First-principles data

TiCoPt (Cmcm)
functional: r2SCAN
closest Ti–Co contact distance: 2.48 angstrom
closest Co–Pt contact distance: 2.64 angstrom

C14H12Br2N2Pb (C2/c)
functional: r2SCAN+rVV10
lead 6p occupation number per atom: 1.1
VBM-referenced center of mass of the occupied Pb 6p partial DOS: -2.25 eV
carbon 2p occupation number per atom: 2.8
VBM-referenced center of mass of the occupied C 2p partial DOS: -5.20 eV
bromine 4p occupation number per atom: 5.5
VBM-referenced center of mass of the occupied Br 4p partial DOS: -1.13 eV